Simulation summary

transition-state theory on optB88-vdW//r2SCAN+rVV10 predicts that tricarbonyl(trimethylenemethane)ruthenium adsorbed on a full inhibitor layer of diethyl disulfide (bound by Et2S2 → 2 C2H5S*; 2.5 per nm²) on Ru(0001) (clean surface) (at a gas pressure of 10 Pa, in a 1.57 nm² simulation cell) (remark: not checked against measurements; with estimated vibrations) has a base-10 logarithm of the equilibrium fractional coverage of the intact adsorbate at 250 °C, without reactions of -9.6.
transition-state theory on r2SCAN+rVV10 predicts that tetrakis(dimethylamido)molybdenum adsorbed on a full inhibitor layer of aniline (bound by aniline → C6H6N* + ½ H2; 2.7 per nm²), less one molecule per cell, on bare W(110) (1.48 nm² cell, gas at 10 Pa) (remark: not checked against measurements; its electronic state is in doubt; with estimated vibrations) has a base-10 logarithm of the equilibrium fractional coverage of the intact adsorbate at 250 °C, without reactions of -6.5.